Calculations on WO3 (space group P63/mcm) with r2SCAN (remark: has imaginary modes; without LO-TO splitting) yield a top zone-centre optical mode of 1056 1/cm. With r2SCAN, we obtain for K2TcF6 (potassium hexafluorotechnetate(IV)) (space group No. 164) an average phonon frequency of the K atoms of 114 1/cm, an average phonon frequency of the Tc atoms of 266 1/cm and an average phonon frequency of the F atoms of 287 1/cm. Calculations on Sb2(PO4)3 (space group R-3) with r2SCAN yield a 1D u_rms(Sb) at 0 K of 0.033 angstrom, a 1D u_rms(P) at 0 K of 0.041 angstrom and a 1D u_rms(O) at 0 K of 0.063 angstrom. With r²SCAN+rVV10, we obtain for AlSiS (space group No. 166) (at 300 K) a median mean free path of heat-carrying phonons of 80 nm, a median v_g (heat carriers) of 3.3 km/s and a median heat-carrier lifetime of 23 ps. With r²SCAN with spin–orbit coupling, we obtain for CuAu-ordered copper indium telluride (remark: The undoped crystal's own electrons and holes change the coefficient by 10 μV/K or more up to 10¹⁸ per cm³ at 300 K, up to 10¹⁹ at 600 K and up to 10²⁰ at 900 K, and the second set's often at heavier doping and lower temperature too. Those values, of which some even have their sign reversed, hang on the gap, and on giving electrons and holes the same relaxation time. r2SCAN usually makes a gap too narrow. HSE06 gives these bands a gap of 0.63 eV) an electrical conductivity per relaxation time σ/τ of the undoped material at 300 K of 0.023 ×10¹⁸ per Ω m s, an electrical conductivity per relaxation time σ/τ of the undoped material at 600 K of 0.51 ×10¹⁸ per Ω m s and an electrical conductivity per relaxation time σ/τ of the undoped material at 900 K of 1.9 ×10¹⁸ per Ω m s. Calculations on Sr2Cu2ZnO2S2 (space group I4/mmm) with r2SCAN yield a frequency of the strongest IR mode of 301 1/cm, an integrated molar absorption coefficient of the strongest IR band of 1357 km/mol, a total infrared absorption intensity of 4086 km/mol and a highest infrared-active longitudinal optical mode frequency of 566 1/cm. Calculations on modified spinel magnesium orthosilicate (at 300 K) with r2SCAN yield a frequency at 50% cumulative lattice thermal conductivity for 100 nm grains of 156 1/cm and a frequency at 90% cumulative lattice thermal conductivity for 100 nm grains of 330 1/cm. Calculations on valence-band holes in TlZrF5 (space group No. 14) with r²SCAN with spin–orbit coupling yield a S (900 K, doping 1e+18 cm⁻³) of 759 uV/K, a S (900 K, doping 1e+19 cm⁻³) of 561 uV/K, a S (900 K, doping 1e+20 cm⁻³) of 363 uV/K and a S (900 K, doping 1e+21 cm⁻³) of 172 uV/K.